formula; space group; method; remark; result
Cr4SeS5; C2; r2SCAN+rVV10; the magnetic order is undecided; "maximum local magnetic moment 2.73 Bohr magnetons; magnetization 0.40 T; FM stabilisation energy against the most favourable competing order -19 meV per magnetic atom"
NiMn2O6; P42/mnm, tetragonal; r2SCAN+U; -; "maximum local magnetic moment 2.47 Bohr magnetons; magnetization 0.00 T; FM stabilisation energy against the most favourable competing order -22 meV per magnetic atom"
LiMn2Al; Fm-3m; DFT-r2SCAN; -; "maximum local magnetic moment 3.92 Bohr magnetons; magnetization 0.00 T; magnitude of the spin polarization at the Fermi level 0.00 %; FM stabilisation energy against the most favourable competing order -122 meV per magnetic atom"
CoNiCu; P-3m1, trigonal; DFT-PBEsol; the magnetic order is undecided; "maximum local magnetic moment 1.67 Bohr magnetons; magnetization 0.78 T; magnitude of the spin polarization at the Fermi level 61 %; FM stabilisation energy against the most favourable competing order 1 meV per magnetic atom"
LaCo; I41/amd, tetragonal; DFT-r2SCAN; -; "maximum local magnetic moment 1.47 Bohr magnetons; magnetization 0.00 T; magnitude of the spin polarization at the Fermi level 0.00 %; FM stabilisation energy against the most favourable competing order -24 meV per magnetic atom"
SrMn2PtTe6; P-3m1, trigonal; DFT-r2SCAN; the magnetic order is undecided; "maximum local magnetic moment 4.22 Bohr magnetons; magnetization 0.33 T; magnitude of the spin polarization at the Fermi level 80 %; FM stabilisation energy against the most favourable competing order 0.0 meV per magnetic atom"
PtVSbS6; P-1, triclinic; r2SCAN+rVV10; -; "maximum local magnetic moment 1.55 Bohr magnetons; FM stabilisation energy against the most favourable competing order -55 meV per magnetic atom"
MgNi2Bi; Cmcm; r2SCAN+rVV10; the magnetic order is undecided; "maximum local magnetic moment 0.27 Bohr magnetons; magnetization 0.00 T; magnitude of the spin polarization at the Fermi level 0.00 %; FM stabilisation energy against the most favourable competing order 0.0 meV per magnetic atom"
YMnC2; Pnma, orthorhombic; DFT-r2SCAN; -; "maximum local magnetic moment 2.07 Bohr magnetons; magnetization 0.00 T; magnitude of the spin polarization at the Fermi level 0.00 %; FM stabilisation energy against the most favourable competing order -28 meV per magnetic atom"
V2Bi; I4/mmm, tetragonal; r2SCAN+rVV10; the magnetic order is undecided; "maximum local magnetic moment 1.85 Bohr magnetons; magnetization 0.00 T; magnitude of the spin polarization at the Fermi level 0.00 %"
Ca4NiO5; Pmmn, orthorhombic; r2SCAN+U; the magnetic order is undecided; "maximum local magnetic moment 1.70 Bohr magnetons; magnetization 0.00 T; FM stabilisation energy against the most favourable competing order -4 meV per magnetic atom"
Cu5MnSc6O13; P-6m2; r2SCAN+U; the magnetic order is undecided; "maximum local magnetic moment 3.11 Bohr magnetons; magnetization 0.00 T"
SrNiC; C2/m; DFT-r2SCAN; the magnetic order is undecided; "maximum local magnetic moment 0.62 Bohr magnetons; magnetization 0.00 T; magnitude of the spin polarization at the Fermi level 0.00 %; FM stabilisation energy against the most favourable competing order -4 meV per magnetic atom"
TiMnAuP; Pmm2; r2SCAN+rVV10; -; "maximum local magnetic moment 4.19 Bohr magnetons; magnetization 0.00 T; magnitude of the spin polarization at the Fermi level 0.00 %; FM stabilisation energy against the most favourable competing order -121 meV per magnetic atom"
FePd7; I4/mmm, tetragonal; DFT-r2SCAN; -; "maximum local magnetic moment 3.58 Bohr magnetons; magnetization 0.57 T; magnitude of the spin polarization at the Fermi level 59 %; FM stabilisation energy against the most favourable competing order 47 meV per magnetic atom"
Ca3Ru; R-3c; DFT-r2SCAN; -; "maximum local magnetic moment 0.07 Bohr magnetons; magnetization 0.03 T; magnitude of the spin polarization at the Fermi level 25 %"